Simulation summary

Task: estimate the r2SCAN result for a Ga atom (bonded to 4 O; 3.36 Å from the defect) at an O vacancy holding one H (charge +1; as H on metal; the missing O was bonded to 2 Ga and 1 Zn; nearest metals Ga at 2.1 Å, Zn at 2.4 Å, Ga at 2.5 Å, Ga at 2.6 Å and Zn at 3.2 Å) in amorphous Ga-Zn mixed oxide with a molar Ga-to-Zn ratio of 2:1 (remark: not checked against measurements; a learned potential made the glass; without the cell's charged background, about 0.2 eV higher per unit of positive charge; with the core hole its sign may differ).
Answer: initial-state ΔBE(Ga 1s) vs. the Ga mean in the defect-free film 0.20 eV and initial-state ΔBE(Ga 1s) vs. the same atom without the defect -0.01 eV